{"formula": "NbMoRuCo", "sg": "F-43m", "case": "[111] axis strained uniaxially by +2.4%", "xc": "SevenNet-0 (machine-learned potential)", "volume [A^3/atom]": 14.8}
{"formula": "Na2BeGeSb2", "sg": "P3m1", "xc": "PET-OMAD-S (machine-learned potential)", "C44 [GPa]": 8.76, "polycrystalline Poisson's ratio ν (Hill average)": 0.267, "longitudinal wave speed c_L in a polycrystal [km/s]": 3.676, "v_t (polycrystal) [km/s]": 2.074, "Debye temperature from elastic constants [K]": 234.3}
{"formula": "NaAgI6", "sg": "P-1", "case": "biaxial ε_∥ = +1.5%, (001) plane", "xc": "r2SCAN", "effective mass of electrons [m0]": 1.45}
{"formula": "chalcopyrite ZnSnP2", "sg": "I-42d", "case": "+2% biaxial strain in the (110) plane", "xc": "SG4", "volume [A^3/atom]": 22.8}